W (space group Im-3m), step along [0-11] (that of faces tilted towards (100)) on the (211) surface, unreconstructed, one layer high, from the vicinal (833) surface with terraces 10.0 Å wide by RPBE on rescaled PBEsol geometries (remark: such dipoles came out smaller than the few measured ones) -> step-edge dipole p<sub>step</sub> per unit cell along the step (positive if the work function drops) 0.213 D
the aqueous oxidation of the Si-H bond of SiH(SiH3)(OH)-H (a cluster model of silicon) by peracetic acid, 3 further explicit waters, etchant at 1 mol/L, multistep oxidation by PBE0-D3(BJ)/SMD//B3LYP-D4 (remark: this method missed its lab check) -> effective activation Gibbs energy at 25 °C (maximum rise above the lowest preceding minimum, reactants included) 81.3 kJ mol⁻¹, log10 of the pseudo-first-order Eyring rate constant per bond in s⁻¹ at 25 °C and 1 mol/L etchant -1.5
gaseous MoCp2(OH), name: bis(cyclopentadienyl)(hydroxo)molybdenum by G0W0@ωB97X-D3(BJ)//ωB97X-D3(BJ) (remark: not checked against measurements) -> electron binding energy of occupied level 13, numbered downward from the highest with degenerate levels taken together 13.3 eV, electron binding energy of occupied level 14, numbered downward from the highest with degenerate levels taken together 13.8 eV, electron binding energy of occupied level 15, numbered downward from the highest with degenerate levels taken together 14.1 eV, electron binding energy of occupied level 16, numbered downward from the highest with degenerate levels taken together 14.4 eV, electron binding energy of occupied level 17, numbered downward from the highest with degenerate levels taken together 17.6 eV, electron binding energy of occupied level 18, numbered downward from the highest with degenerate levels taken together 18.0 eV
ZrSi2 (space group Cmcm), P migration by the interstitial mechanism, at rest P takes a site of Si and pushes that atom out by DFT (r2SCAN) (remark: not checked against measurements; a lower path may have been missed) -> migration barrier for 3D diffusion without ZPE correction 2.67 eV, zero-point-corrected energy barrier to three-dimensional migration 2.68 eV
amorphous InGaZnO4 (cooled at 270 K/ps), O atom (neighbours Ga at 1.84 Å (which has 4 O), Zn at 2.02 Å (4 O), In at 2.03 Å (4 O); 3.01 Å from the defect) at an O vacancy (charge 0; the missing O was bonded to 1 In and 2 Zn; nearest metals Zn at 1.7 Å, Zn at 1.7 Å, In at 2.5 Å, Ga at 3.6 Å and Zn at 3.6 Å), 1 eV broadening, energy scale calibrated to ZnO's measured peak by r²SCAN with a full core hole (remark: such values missed their lab check; a learned potential made the glass) -> O K-edge absorption threshold (taken at a cross-section of 0.25 Mb) 530.93 eV, O K-edge absorption centroid position in the 528–548 eV window 538.68 eV, X-ray absorption peak energy E<sub>p</sub> (O K edge, 1st of 5 peaks) 531.4 eV, energy of the 2nd of 5 peaks in the O K-edge XANES 534.8 eV, O K-edge XAS peak energy E<sub>peak</sub> (3rd of 5) 539.3 eV, O K-edge XAS peak position (4th of 5 peaks) 543.9 eV
CH<sub>2</sub> adsorbed on the Co/Si-terminated CoSi<sub>2</sub>(110) surface by r²SCAN+rVV10//rev-vdW-DF2 (remark: the same calculation in rev-vdW-DF2 missed its lab check) -> energy of formation from CH<sub>4</sub>(g) and H<sub>2</sub>(g) 0.34 eV
polar orthorhombic (Pca21) ZrO2, (101) film at +1% biaxial strain, lowest unconstrained path found for polarization reversal in 32 formula units by HSE06 on r²SCAN+rVV10 geometries -> calculated band gap E<sub>g</sub> (at the transition state) 5.77 eV
hexafluoroacetylacetone (enol) adsorbed on Si(100)-(2×1), with one NH2 and one H on each dimer, and every NH2 on the same side of the row, coverage 0.85 per nm², intact by RPBE-D3//r²SCAN+rVV10 (remark: not checked against measurements; at best metastable, as a reacted form is lower in r2SCAN+rVV10) -> E<sub>ads</sub> (negative for stable adsorption) -0.51 eV